DFT results

Y6C2Te3S [No. 12]; r2SCAN; average Bader charge of Y: 1.76 e; average Bader charge of C: -2.39 e; average Bader charge of Te: -1.37 e; average Bader charge of S: -1.63 e